First-principles data

Al1 In7 S3 Se3 Te2 in P3m1 was studied in PBE+D3(BJ), where its cell volume per atom equals 29 Å3/atom.